Relaxed structures from a DFT study of C on O's site next to La on Zr's site in HfZrO4 (Pc); polar orthorhombic phase, Hf and Zr in alternate (001) planes, at a 4-fold site of O

They can include metastable forms, forms that only their symmetry keeps from distorting, and reference structures, such as a clean host or a free molecule. Many lattices were held, and may come from another functional. Learned potentials proposed many of the starting structures, and made any amorphous part.

A supercell with the defect (1 C, 16 Hf, 1 La, 63 O and 15 Zr atoms, charge -1), relaxed in HSE06:
96
Lattice="10.5309 0 -0.0159 -0.0154 5.0511 10.1562 5.2654 -10.1022 -0.008" pbc="T T T"
Hf 5.44 -8.928 0.05
Hf 8.097 -6.122 -0.007
Hf 8.1 -1.209 0.006
Hf 13.273 -6.257 0.059
Hf 5.186 -3.778 0.181
O 9.306 -4.846 1.245
O 6.671 -0.202 1.243
O 9.292 0.135 1.229
O 11.903 -5.222 1.278
O 1.434 -0.188 1.275
O 4.038 0.187 1.26
O 6.636 -5.3 1.376
O 3.972 -4.918 1.381
O 3.365 -2.237 1.72
O 11.196 -7.936 1.772
O 8.564 -7.214 1.827
O 11.223 -2.866 1.798
O 8.585 -2.182 1.804
O 5.927 -8.002 1.887
O 13.79 -7.226 1.917
O 5.952 -2.859 1.898
Zr 10.344 -6.243 2.53
Zr 7.708 -3.895 2.534
Zr 10.373 -1.19 2.539
Zr 7.707 1.165 2.544
Zr 5.093 -6.27 2.58
Zr 12.972 -3.867 2.565
Zr 5.086 -1.152 2.554
Zr 2.48 1.188 2.568
O 11.725 -5.228 3.805
O 9.106 -4.874 3.797
O 1.224 -0.19 3.827
O 6.467 -0.178 3.794
O 3.851 0.165 3.805
O 9.115 0.18 3.785
O 6.477 -5.251 3.858
O 3.827 -4.88 3.851
O 12.445 -7.9 4.328
O 9.804 -7.244 4.335
O 7.194 -2.863 4.333
O 12.428 -2.838 4.336
O 4.531 -2.199 4.343
O 9.821 -2.193 4.335
O 15.086 -7.25 4.4
O 1.928 2.18 4.387
Hf 8.09 -1.192 5.041
Hf 8.072 -6.228 5.077
Hf 13.334 -6.223 5.073
Hf 5.443 -3.876 5.069
Hf 10.706 -3.87 5.067
Hf 2.834 -1.173 5.129
Hf 5.444 1.197 5.096
Hf 10.736 1.167 5.068
O 6.813 -0.071 6.235
O 11.964 -5.19 6.305
O 9.311 -4.853 6.312
O 14.612 -4.848 6.33
O 11.954 -0.202 6.348
O 9.386 0.153 6.293
O 3.987 0.309 6.318
O 6.703 -5.322 6.358
O 6.044 -3.007 6.785
O 6.019 2.279 6.796
O 11.192 -2.908 6.888
O 3.279 -2.219 6.857
O 8.585 -2.142 6.872
O 0.677 2.148 6.915
O 3.329 2.901 6.911
O 8.605 3.002 6.909
Zr 7.881 1.192 7.479
Zr 10.372 -6.227 7.568
Zr 15.661 -6.203 7.595
Zr 7.727 -3.856 7.578
Zr 13.016 -3.872 7.595
Zr 10.395 -1.197 7.624
Zr 2.474 1.177 7.624
La 5.3 -1.119 7.824
O 9.243 0.21 8.842
O 11.777 -5.328 8.883
O 6.501 -5.171 8.904
O 14.392 -4.861 8.891
O 9.119 -4.822 8.885
O 11.756 -0.2 8.902
O 3.71 0.245 9.06
C 6.674 0.494 9.075
O 7.04 -2.67 9.34
O 12.385 -2.883 9.407
O 9.766 -2.197 9.438
O 1.857 2.251 9.425
O 4.532 2.925 9.405
O 9.765 2.859 9.424
O 7.194 1.866 9.558
O 4.428 -2.227 9.737
Hf 10.688 -3.895 10.123
Hf 10.713 1.179 10.126
Hf 2.792 3.912 10.136

A supercell with the defect (1 C, 16 Hf, 1 La, 63 O and 15 Zr atoms, charge -1), relaxed in PBEsol:
96
Lattice="10.5309 0 -0.0159 -0.0154 5.0511 10.1562 5.2654 -10.1022 -0.008" pbc="T T T"
Hf 5.441 -8.938 0.039
Hf 8.096 -1.216 -0.003
Hf 13.269 -6.254 0.055
Hf 5.178 -3.776 0.188
O 9.299 -4.838 1.245
O 6.652 -0.219 1.243
O 9.275 0.145 1.229
O 11.893 -5.229 1.281
O 1.422 -0.2 1.271
O 4.022 0.202 1.258
O 6.622 -5.302 1.358
O 3.958 -4.915 1.387
O 3.362 -2.229 1.721
O 11.187 -7.949 1.779
O 8.55 -7.199 1.831
O 11.218 -2.874 1.806
O 8.578 -2.172 1.817
O 5.918 -8.018 1.897
O 13.779 -7.216 1.931
O 5.943 -2.871 1.923
Zr 10.342 -6.241 2.522
Zr 7.706 -3.904 2.522
Zr 10.372 -1.184 2.529
Zr 5.082 -1.143 2.544
Zr 7.703 1.158 2.532
Zr 5.089 -6.273 2.574
Zr 12.971 -3.867 2.561
Zr 2.48 1.183 2.557
O 6.492 -5.266 3.849
O 11.738 -5.242 3.807
O 9.121 -4.86 3.797
O 1.244 -0.206 3.826
O 6.484 -0.195 3.796
O 3.868 0.181 3.808
O 9.131 0.197 3.786
O 3.841 -4.868 3.852
O 12.456 -7.915 4.336
O 9.814 -7.233 4.341
O 7.207 -2.883 4.348
O 12.439 -2.85 4.348
O 4.539 -2.187 4.348
O 9.833 -2.178 4.343
O 15.097 -7.236 4.411
O 1.939 2.167 4.393
Hf 8.091 -1.188 5.031
Hf 8.077 -6.225 5.065
Hf 13.334 -6.219 5.063
Hf 5.447 -3.881 5.057
Hf 10.708 -3.874 5.057
Hf 2.841 -1.167 5.124
Hf 5.449 1.188 5.087
Hf 10.739 1.16 5.054
O 6.804 -0.08 6.239
O 6.691 -5.329 6.349
O 11.953 -5.197 6.305
O 9.301 -4.843 6.31
O 14.602 -4.838 6.33
O 11.945 -0.21 6.348
O 9.38 0.156 6.289
O 3.985 0.316 6.324
O 6.025 -3.014 6.798
O 6.016 2.269 6.803
O 11.185 -2.919 6.897
O 3.276 -2.202 6.871
O 8.576 -2.132 6.88
O 11.199 2.137 6.905
O 3.321 2.912 6.919
O 8.591 3.016 6.92
Zr 7.882 1.192 7.465
Zr 10.374 -6.222 7.556
Zr 15.658 -6.204 7.585
Zr 7.723 -3.861 7.565
Zr 13.019 -3.874 7.586
Zr 10.393 -1.195 7.611
Zr 2.473 1.174 7.615
La 5.302 -1.116 7.832
O 9.242 0.22 8.841
O 11.786 -5.335 8.882
O 6.511 -5.184 8.9
O 14.402 -4.853 8.895
O 9.127 -4.81 8.882
O 11.76 -0.211 8.903
O 3.713 0.252 9.064
C 6.672 0.503 9.07
O 7.041 -2.679 9.343
O 12.397 -2.895 9.417
O 9.773 -2.187 9.445
O 1.863 2.241 9.432
O 4.543 2.936 9.407
O 9.77 2.864 9.427
O 7.199 1.853 9.58
O 4.439 -2.213 9.758
Hf 10.69 -3.902 10.11
Hf 8.085 -1.073 10.137
Hf 10.716 1.173 10.119
Hf 2.795 3.917 10.121

A supercell with the defect (1 C, 16 Hf, 1 La, 63 O and 15 Zr atoms, charge -1), relaxed in RPBE:
96
Lattice="10.5309 0 -0.0159 -0.0154 5.0511 10.1562 5.2654 -10.1022 -0.008" pbc="T T T"
Hf 5.444 -8.938 0.03
Hf 13.27 -6.249 0.045
Hf 5.191 -3.786 0.171
O 9.286 -4.825 1.234
O 6.637 -0.237 1.229
O 4.008 0.217 1.247
O 9.257 0.162 1.219
O 6.605 -5.314 1.336
O 11.88 -5.241 1.268
O 1.407 -0.211 1.257
O 3.944 -4.9 1.373
O 11.172 -7.969 1.805
O 11.2 -2.89 1.83
O 3.34 -2.203 1.755
O 8.559 -2.156 1.835
O 5.901 -8.04 1.93
O 8.533 -7.186 1.853
O 5.925 -2.894 1.947
O 13.757 -7.198 1.957
Zr 10.343 -6.241 2.509
Zr 7.709 -3.906 2.511
Zr 10.369 -1.179 2.517
Zr 5.081 -1.146 2.533
Zr 7.706 1.153 2.521
Zr 5.086 -6.274 2.556
Zr 12.971 -3.866 2.554
Zr 2.481 1.178 2.55
O 6.506 -5.286 3.827
O 11.75 -5.259 3.793
O 3.855 -4.856 3.836
O 9.135 -4.847 3.782
O 1.26 -0.228 3.812
O 6.501 -0.216 3.782
O 3.884 0.194 3.798
O 9.146 0.212 3.772
O 9.834 -7.216 4.357
O 15.115 -7.217 4.433
O 7.229 -2.908 4.372
O 12.461 -2.873 4.375
O 4.561 -2.168 4.374
O 9.851 -2.16 4.361
O 1.962 2.141 4.418
O 7.212 2.162 4.369
Hf 5.45 -3.888 5.044
Hf 10.705 -3.878 5.047
Hf 8.09 -1.187 5.021
Hf 10.739 1.156 5.042
Hf 8.079 -6.227 5.053
Hf 13.333 -6.218 5.052
Hf 2.844 -1.168 5.12
Hf 5.447 1.182 5.075
O 6.789 -0.095 6.232
O 6.676 -5.343 6.329
O 11.937 -5.211 6.293
O 9.286 -4.835 6.298
O 14.583 -4.827 6.314
O 11.931 -0.222 6.336
O 9.367 0.164 6.274
O 3.977 0.323 6.316
O 5.995 -3.039 6.822
O 5.997 2.253 6.819
O 11.166 -2.937 6.922
O 3.26 -2.18 6.905
O 8.554 -2.117 6.904
O 11.177 2.123 6.928
O 3.304 2.925 6.944
O 8.565 3.039 6.953
Zr 10.376 -6.222 7.549
Zr 7.874 1.196 7.452
Zr 15.656 -6.2 7.573
Zr 7.721 -3.868 7.551
Zr 13.018 -3.876 7.574
Zr 10.39 -1.194 7.601
Zr 2.47 1.17 7.605
La 5.305 -1.12 7.822
O 9.251 0.237 8.824
O 11.801 -5.345 8.866
O 6.522 -5.201 8.884
O 9.136 -4.795 8.868
O 14.418 -4.826 8.882
O 11.77 -0.226 8.888
O 3.727 0.262 9.042
C 6.682 0.481 9.055
O 12.423 -2.915 9.442
O 7.058 -2.699 9.358
O 4.568 2.957 9.433
O 9.793 -2.167 9.467
O 1.884 2.221 9.454
O 9.792 2.889 9.451
O 7.214 1.851 9.591
O 4.475 -2.177 9.798
Hf 10.69 -3.901 10.103
Hf 8.079 -1.071 10.125
Hf 10.714 1.173 10.11
Hf 8.077 3.84 10.138
Hf 2.795 3.918 10.112

A supercell with the defect (1 C, 16 Hf, 1 La, 63 O and 15 Zr atoms, charge -1), relaxed in r2SCAN:
96
Lattice="10.5309 0 -0.0159 -0.0154 5.0511 10.1562 5.2654 -10.1022 -0.008" pbc="T T T"
Hf 5.442 -8.937 0.04
Hf 8.096 -1.21 -0.004
Hf 13.271 -6.25 0.053
Hf 5.189 -3.78 0.179
O 9.299 -4.835 1.238
O 6.656 -0.219 1.235
O 9.279 0.148 1.224
O 11.895 -5.229 1.272
O 1.424 -0.199 1.265
O 4.026 0.201 1.252
O 6.625 -5.307 1.357
O 3.963 -4.911 1.377
O 3.354 -2.222 1.729
O 11.184 -7.953 1.784
O 8.549 -7.198 1.835
O 11.213 -2.878 1.809
O 8.571 -2.166 1.82
O 5.914 -8.022 1.903
O 13.773 -7.209 1.934
O 5.937 -2.878 1.922
Zr 10.348 -6.242 2.522
Zr 7.711 -3.898 2.524
Zr 10.376 -1.186 2.53
Zr 5.087 -1.148 2.546
Zr 7.71 1.161 2.533
Zr 5.093 -6.273 2.571
Zr 12.976 -3.866 2.56
Zr 2.484 1.185 2.558
O 6.492 -5.266 3.847
O 11.739 -5.242 3.804
O 3.842 -4.868 3.848
O 9.122 -4.86 3.793
O 1.244 -0.207 3.823
O 6.486 -0.196 3.791
O 3.869 0.179 3.804
O 9.133 0.197 3.783
O 12.455 -7.912 4.341
O 9.812 -7.236 4.345
O 9.831 -2.181 4.349
O 15.095 -7.239 4.418
O 7.206 -2.879 4.355
O 12.438 -2.848 4.353
O 4.54 -2.189 4.358
O 1.938 2.168 4.4
Hf 8.091 -1.186 5.031
Hf 8.076 -6.226 5.065
Hf 13.333 -6.218 5.063
Hf 5.446 -3.885 5.057
Hf 10.707 -3.875 5.057
Hf 2.838 -1.167 5.122
Hf 5.447 1.189 5.084
Hf 10.738 1.16 5.055
O 6.806 -0.077 6.229
O 6.692 -5.334 6.342
O 11.953 -5.199 6.298
O 9.301 -4.844 6.303
O 14.6 -4.839 6.321
O 11.946 -0.211 6.34
O 9.381 0.156 6.282
O 3.984 0.317 6.313
O 6.02 -3.03 6.802
O 6.008 2.267 6.801
O 11.177 -2.923 6.901
O 3.266 -2.199 6.873
O 8.566 -2.127 6.885
O 11.191 2.133 6.909
O 3.316 2.915 6.922
O 8.585 3.021 6.926
Zr 7.882 1.195 7.468
Zr 10.377 -6.225 7.559
Zr 15.661 -6.204 7.585
Zr 7.729 -3.862 7.566
Zr 13.02 -3.874 7.587
Zr 10.396 -1.195 7.613
Zr 2.476 1.176 7.616
La 5.301 -1.126 7.821
O 9.249 0.222 8.838
O 11.79 -5.336 8.879
O 6.513 -5.185 8.898
O 9.13 -4.811 8.88
O 14.406 -4.847 8.891
O 11.764 -0.211 8.9
O 3.717 0.254 9.058
C 6.676 0.492 9.066
O 12.397 -2.892 9.424
O 7.044 -2.68 9.353
O 1.864 2.243 9.438
O 4.543 2.935 9.416
O 9.772 2.866 9.437
O 9.774 -2.188 9.453
O 7.202 1.868 9.584
O 4.441 -2.212 9.766
Hf 10.689 -3.899 10.113
Hf 8.085 -1.07 10.141
Hf 10.714 1.175 10.119
Hf 2.794 3.917 10.124
